Calculated properties

[r²SCAN+rVV10] C12H24Cl2CuMn2N4O8 in P-1: elastic constant (C45) = 0.6 GPa, elastic constant (C46) = -3.6 GPa, elastic constant (C56) = -1.9 GPa
[DFT-r2SCAN] Sn₂PdHf₆ in No. 189: states at the Fermi level = 0.61 per eV per atom